First-principles data

Formula  Space group  Theory  Result
Ba4YCu3O9  Pm-3n  r²SCAN  5d-projected local density of states at the Fermi level per eV per barium atom 0.007; 4d-projected local density of states at the Fermi level per eV per yttrium atom 0.021; 3d-projected local density of states at the Fermi level per eV per copper atom 0.22; 2p-projected local density of states at the Fermi level per eV per oxygen atom 0.081
Zn2Ag2Sr3  C2/m  r²SCAN  4d-projected local density of states at the Fermi level per eV per strontium atom 0.74; 4d-projected local density of states at the Fermi level per eV per silver atom 0.024; 3d-projected local density of states at the Fermi level per eV per zinc atom 0.006
Ag4LaCa2Sr  R-3m  r²SCAN  4d-projected local density of states at the Fermi level per eV per strontium atom 0.80; 3d-projected local density of states at the Fermi level per eV per calcium atom 0.47; 5d-projected local density of states at the Fermi level per eV per lanthanum atom 1.37; 4f-projected local density of states at the Fermi level per eV per lanthanum atom 0.13; 4d-projected local density of states at the Fermi level per eV per silver atom 0.039
Ga3Cu4NiY2  P-4m2  r²SCAN  4d-projected local density of states at the Fermi level per eV per yttrium atom 0.90; 3d-projected local density of states at the Fermi level per eV per nickel atom 0.80; 3d-projected local density of states at the Fermi level per eV per copper atom 0.14; 4s-projected local density of states at the Fermi level per eV per gallium atom 0.049; 4p-projected local density of states at the Fermi level per eV per gallium atom 0.66
SrIn2Bi2  Cmcm  r²SCAN+rVV10  4d-projected local density of states at the Fermi level per eV per strontium atom 0.32; 5s-projected local density of states at the Fermi level per eV per indium atom 0.16; 5p-projected local density of states at the Fermi level per eV per indium atom 0.22; 6s-projected local density of states at the Fermi level per eV per bismuth atom 0.024; 6p-projected local density of states at the Fermi level per eV per bismuth atom 0.50
Sn9Ni4Mg11  Cmmm  r²SCAN  3d-projected local density of states at the Fermi level per eV per nickel atom 0.47; 5s-projected local density of states at the Fermi level per eV per tin atom 0.055; 5p-projected local density of states at the Fermi level per eV per tin atom 0.47
Ba2PtAuIn4  Amm2  r²SCAN  5d-projected local density of states at the Fermi level per eV per barium atom 0.53; 5d-projected local density of states at the Fermi level per eV per platinum atom 0.25; 5d-projected local density of states at the Fermi level per eV per gold atom 0.086; 5s-projected local density of states at the Fermi level per eV per indium atom 0.072; 5p-projected local density of states at the Fermi level per eV per indium atom 0.53
AlAg3Sr2Ge4  P-4m2  r²SCAN  4d-projected local density of states at the Fermi level per eV per strontium atom 0.20; 4d-projected local density of states at the Fermi level per eV per silver atom 0.077; 3p-projected local density of states at the Fermi level per eV per aluminum atom 0.052; 4s-projected local density of states at the Fermi level per eV per germanium atom 0.037; 4p-projected local density of states at the Fermi level per eV per germanium atom 0.39